PBE run on Se2MoO9 in Cmmm, #65, at a pressure of 3 GPa (remark: doubtful) finished: density of states within about 0.4 eV of the Fermi level = 0.261 states/eV per atom
r2SCAN run on Hf4Ti3N7 in C2/m, #12, uniaxial [010] strain of -2% finished: density of states within about 0.4 eV of the Fermi level = 0.354 states/eV per atom, energy relative to the unstrained cell = 6.178 meV/atom, uniaxial stress, positive in tension = -9.157 GPa
PBEsol run on Co4NiSi10 in R-3m finished: density of states within about 0.4 eV of the Fermi level = 0.296 states/eV per atom
PBE+D3 run on gray antimony (Sb) (remark: doubtful: the k-mesh, or the interpolation on it, may be too coarse) finished: density of states within about 0.4 eV of the Fermi level = 0.179 states/eV per atom
PBE run on Ta3NbN4 in Pmm2, #25 finished: density of states within about 0.4 eV of the Fermi level = 0.167 states/eV per atom
PBE run on HfWN2 in P-6, #174, ε_biax = +2.4% in the (0001) plane, all other strains zero finished: density of states within about 0.4 eV of the Fermi level = 0.176 states/eV per atom, mean in-plane stress, positive in tension = 14.66 GPa
PBEsol run on Mo6C5 in C2/m, #12, uniaxial [100] strain of +1% finished: density of states within about 0.4 eV of the Fermi level = 0.588 states/eV per atom, energy relative to the unstrained cell = 0.966 meV/atom, uniaxial stress, positive in tension = 3.151 GPa
PBEsol run on C14 ScFe2, ISPIN = 1 finished: density of states within about 0.4 eV of the Fermi level = 1.518 states/eV per atom, energy relative to the ferromagnetic start = 88.07 meV per Fe atom